{"formula": "Al2Ga2SnAs2Se", "sg": "C2", "xc": "TM", "mixing energy relative to Ga4SnAs2Se and Al4SnAs2Se in the I-42m structure [meV/atom]": -1.050}
{"formula": "AlGa3SnAs2Se", "sg": "Cm", "xc": "optB86b-vdW", "remark": "doubtful: it includes the strain energy of another functional's geometry", "mixing energy relative to Ga4SnAs2Se and Al4SnAs2Se in the I-42m structure [meV/atom]": -0.532}